Formula & Space group & Case & Functional & Remark & Result \\
\hline
zinc-blende gallium monophosphide & - & magnesium–vacancy defect pair (Mg$_{\mathrm{Ga}}$–Va$_{\mathrm{P}}$), in its lowest form at each charge & r2SCAN meta-GGA & not checked against measurements & lowest eigenvalue of the elastic dipole tensor in charge state -2, with the Fermi level at the VBM (positive for lattice expansion) -14.5 eV; elastic dipole tensor, middle principal component, q = -2, E$_F$ at VBM, positive if the defect expands the lattice -11.5 eV; largest principal value of the elastic dipole tensor in charge state -2 with the Fermi level at the VBM (positive for lattice expansion) 1.7 eV \\
bare InP(110) & - & Al atom (in C2H6Al; bonded to 2 C, and to 2 P of the surface) of the adsorbed product of the step AlMe3 → AlMe2* + Me*, coverage 0.68 per nm² & PBEsol ΔSCF on r2SCAN+rVV10 geometries & its lab check passed, but had no case like this; its calibration, in a metal, may not carry over; the product may have lower forms & binding energy E$_b$ of the aluminum 2p3/2 level with respect to the vacuum level of the surface without adsorbates (calibrated to one measured line) 77.88 eV \\
tetragonal PbZr$_{0.5}$Ti$_{0.5}$O$_3$(001) thin film (space group P4mm) with aluminum (001) top and bottom electrodes shorted together & - & 16 cation planes thick, ending in (Zr,Ti)O2 below and PbO above, ordered alloy, fcc Al strained to fit the film, abrupt single-domain model, at the bottom electrode & TASK on r2SCAN+rVV10 geometries & the same calculation in r2SCAN+rVV10 missed its lab check; an electrode reconstructed; carriers spilled into the film in r2SCAN+rVV10, so barriers and fields reflect a pinned band edge, not the interface; includes any change in the interface's bonding & change in electron barrier height on polarisation reversal (pointing away from the electrode minus towards it) -1.08 eV \\
a-In$_2$O$_3$ & - & In atom (bonded to 6 O; 2.89 Å from the defect) at interstitial H (charge -1; as H on metal; nearest metals In at 1.8 Å, In at 2.0 Å, In at 2.9 Å, In at 3.1 Å and In at 3.1 Å) & HSE06 on r2SCAN geometries & such values missed their lab check, which had only other elements; a learned potential made the glass; usually not the lowest form at this charge; includes a lasting rearrangement of the glass; the sign means little, as η is near 1 & C_Q(¹¹⁵In) 134 MHz \\
a-In-Ga-Zn-O (In:Ga:Zn = 2:1:1) containing an H_i defect & - & 171-atom sample no. 3 & HSE06 + transition-state theory with r2SCAN prefactors & a learned potential made the glass; the activation energy is too high, to judge by measurements & log10 of the defect diffusivity in cm²/s, charge +1, 100 °C -17.8; log10 of the defect diffusivity in cm²/s, charge +1, 200 °C -14.1; log10 of the defect diffusivity in cm²/s, charge +1, 300 °C -11.8; log10 of the defect diffusivity in cm²/s, charge +1, 400 °C -10.2 \\
hexagonal lanthanum sesquioxide & - & manganese-on-lanthanum substitution (Mn$_{\mathrm{La}}$), charge 0, spin 2, about C1 symmetry, nucleus: La with 7 O at 2.36 to 2.75 Å, 4.03 Å from the atom with the most spin, mean of 2 alike & HSE06 hybrid DFT & hardly checked against measurements for such a metal; the isotropic part lacks core polarization & ¹³⁹La isotropic hyperfine coupling constant 2.47 MHz; anisotropic ¹³⁹La hyperfine coupling constant b (A∥ = a + 2b) 0.42 MHz \\
Ir_i in amorphous LaAlO$_3$ & - & charge +1, mean over cells & r2SCAN meta-GGA & a learned potential made the glass & Bader atomic charge of Ir at the migration starting point 0.43 e; total magnetic moment in the initial state of migration 0.0 μB; nearest-neighbor distance of Ir in the initial state of migration 2.02 Å; E$_{strain}$ of the glass (initial state of migration) 2.17 eV \\
hydroxylated α-Al$_2$O$_3$(0001) slab bearing 15.3 bridging OH per square nanometer of surface & - & band of the bend of OH bonded to two Al (the 4th highest in wavenumber of 4 such; one mode per cell) at the reacting site after the step O-H* + Si(nPr)Cl3 → O-Si(nPr)Cl2* + HCl, 1.4 nm² cell & r2SCAN+rVV10 & not checked against measurements; the product may have lower forms; less sure, as it couples to atoms that were held & surface-normal component of the infrared intensity per cell 32 km/mol \\
tungsten(IV) sulfide & P6$_3$/mmc & 2H polytype, in shear on (10-10) along [-12-10], other stresses relaxed & r2SCAN+rVV10 & past the first instability in r2SCAN+rVV10 & strain along the plane normal under 14% shear 2.0 %; strain along the plane normal under 17.5% shear 3.0 %; strain along the plane normal under 21% shear 4.1 %; strain along the plane normal under 24.5% shear 5.2 %; strain along the plane normal under 28% shear 6.3 % \\
one H2 molecule on free-standing graphene with a four-atom hole (one C and its three neighbours) & - & - & r2SCAN+rVV10 & r2SCAN+rVV10 missed its lab check on the few such cases measured & energy at the translocation transition state relative to the isolated gas species and membrane 1.05 eV; physisorption binding energy E$_b$ (negative for a bound state) -0.052 eV; penetration barrier relative to the physisorption minimum 1.10 eV \\
anatase (titanium(IV) oxide) & - & nitrogen–nitrogen defect pair (N$_{\mathrm{O}}$–N$_{\mathrm{O}}$), charge +1, spin 1/2, about Cs symmetry, nucleus: O with 3 Ti at 1.84 to 1.95 Å, 2.63 Å from the atom with the most spin & PBEsol on HSE06 geometries & this charge is never the stable one & isotropic part of the ¹⁷O hyperfine tensor 0.27 MHz; anisotropic ¹⁷O hyperfine coupling constant b (A∥ = a + 2b) -1.20 MHz; ¹⁷O nuclear quadrupole coupling e²Qq/h -0.78 MHz; integrated spin magnetization in the atom's Voronoi volume 0.008 electrons \\
In–O bond cleavage in InF$_2$(H$_2$O)-OIn(OH)$_2$(H$_2$O) (a cluster model of In$_2$O$_3$) by H$_2$O$_2$ in aqueous solution with the reagent's O–O bond left intact & - & 3 further explicit waters, etchant at 1 mol/L, a path on which the metal first binds the new group & r2SCAN-D4/SMD//B3LYP-D4 & this method missed its lab check; a structure keeps a stray imaginary mode; the metal has fewer neighbors than in many solids, so may react far more easily than its film; the metal may hold too few waters; ωB97M-V's barriers on metals are below measured ones; forms with a further bridge, which can be much lower, were left out & effective activation Gibbs energy at 25 °C (maximum rise above the lowest preceding minimum, reactants included) 42.4 kJ mol⁻¹; log10 of the pseudo-first-order Eyring rate constant per bond in s⁻¹ at 25 °C and 1 mol/L etchant 5.4 \\
4H-carborundum & - & boron–magnesium defect pair (B$_{\mathrm{C}}$–Mg$_{\mathrm{Si}}$), in its lowest form at each charge & HSE06 hybrid DFT & not checked against measurements & relaxation volume of the defect with charge -1, electron chemical potential at the VBM 11.5 Å^3; ΔV$_{rel}$ (q = -1, E$_F$ = E$_C$) 11.1 Å^3; gradient of formation energy against tensile biaxial strain, (001) plane, charge -1, p-type limit (E$_F$ at VBM) -220 meV/%; lowest slope of formation energy vs. tensile strain among defect orientations, uniaxial stress along [100], charge -1, Fermi level at the valence band maximum -162 meV/%; max ∂E$_{form}$/∂ε for [100] uniaxial stress, tension positive, maximum taken over orientations, charge state q = -1, ε$_F$ = VBM -50 meV/% \\
grain-boundary diffusion of S in the fcc Ir Σ5 (001) twist boundary & - & - & r2SCAN meta-GGA & this method missed its lab check & E$_{seg}$ relative to the most stable bulk Ir site (negative = bound) -1.74 eV \\
HfN & Fm-3m & Ga on Hf's site & RPBE on r2SCAN geometries & not checked against measurements & heat of solution of gallium (references: bulk Ga and bulk Hf) 4.09 eV \\
bilayer of GaSe-type GaInS2 (S-Ga-In-S from the bottom) on PtSe2 in AbC AbbA stacking & - & sites lettered from the bottom, anions in capitals, strained to a common lattice & DFT-LDA & not checked against measurements & valence band edge referenced to the upper vacuum level -5.805 eV; vacuum-aligned CBM (top-side vacuum reference) -4.659 eV \\
a Si vacancy with added H near the interface of Si3N4 on Si(001) & - & 1.2 Å into the Si from interface 1 & HSE06 hybrid DFT & one site in one model; includes a wider rearrangement of the stack; its rebonding leaves an atom further out short of a bond; not checked against measurements & binding energy relative to an isolated H atom with the Fermi level at the Si valence band maximum (positive = bound) 3.46 eV \\
HNMe2 adsorbed on α-quartz SiO2(10-10) with 7.6 vicinal silanols per nm² & - & coverage 0.76 per nm², intact & RPBE-D3//r2SCAN+rVV10 & the same calculation in r2SCAN+rVV10 missed its lab check; at best metastable, as a reacted form is lower in r2SCAN+rVV10 & energy of adsorption, negative when adsorption is favorable -0.79 eV \\
the gas-phase protolysis Sc(Me-amd)Cp2 + N2H4 → Sc(Me-amd)(NH2NH)Cp + CpH & - & Me-amd: N,N'-dimethylacetamidinate & ωB97M-V//ωB97X-D3(BJ) & this method missed its lab check on transition metals' reaction enthalpies & molar reaction enthalpy Δ$_r$H at T = 298 K 62.8 kJ mol⁻¹; reaction free energy ΔG at 100 °C and 1 bar 58.1 kJ mol⁻¹; reaction free energy ΔG at 200 °C and 1 bar 56.4 kJ mol⁻¹; reaction free energy ΔG at 300 °C and 1 bar 54.7 kJ mol⁻¹; reaction free energy ΔG at 400 °C and 1 bar 52.9 kJ mol⁻¹ \\
V_O carrying 2 extra F atoms near the Al$_2$O$_3$/GaN(0001) heterointerface & - & 1.1 Å into the amorphous Al2O3 from interface 2, the N face, (000-1), of GaN against Al2O3 & r2SCAN meta-GGA & one site in one model; the defect moves or rebonds away from this site; not checked against measurements & passivation reaction energy E$_r$ (products minus reactants) using F$_2$ molecules as the reference, with the Fermi level halfway between the GaN band edges -9.08 eV; passivation reaction energy (negative if exothermic) from 2 HF, releasing H2 (Fermi level at mid-gap of GaN) -3.45 eV \\
(V_N + H) near the interface of polar-oriented Al$_{0.25}$Ga$_{0.75}$N with overlying Si$_3$N$_4$ & - & 1.2 Å into the amorphous Si3N4 from interface 1, the metal face, (0001), of Al0.25Ga0.75N against Si3N4 & TASK & one site in one model; the passivant doesn't stay bonded at the defect; its depth differs with its charge; the same calculation in HSE06 missed its lab check & thermodynamic charge transition level ε(+2/0) referenced to the Al$_{0.25}$Ga$_{0.75}$N valence band maximum 1.72 eV \\
Si(001)-(2×1) surface terminated with hydrogen except at the reaction site & - & band of the Si-Cl stretch of Cl bonded to Si (one mode per cell) at the reacting site before the step Cl* + H* → HCl(g) (with one atom from each of two neighbouring top atoms that aren't dimerised (SiH-Cl and GeH-H); each site atom also has an outer H), 2.4 nm² cell & r2SCAN+rVV10 & not checked against measurements & surface-normal component of the infrared intensity per cell 24 km/mol \\
CdTe & F-43m & interstitial Na at the perfect screw dislocation, Burgers vector 1/2⟨110⟩, line along ⟨110⟩, core structure: shuffle set, in the middle of a six-membered ring, one defect per 18.5 Å of line & HSE06 on r2SCAN geometries & not checked against measurements & equilibrium charge state q at the dislocation core for E$_F$ = E$_{VBM}$ + E$_g$/2 1 e; stable q (bulk site, E$_F$ − E$_V$ = E$_g$/2) 1 e; ε(+3/+1) − E$_{VBM}$,bulk at the core 0.48 eV \\
strontium and niobium co-doped tetragonal-phase ZrO$_2$ (P42/nmc), at 3.12% and 6.25% of cation sites, respectively & - & stress-free, one quasi-random Zr29Nb2SrO64 cell & r2SCAN+rVV10 & - & cell volume normalized per cation site 33.76 Å^3 \\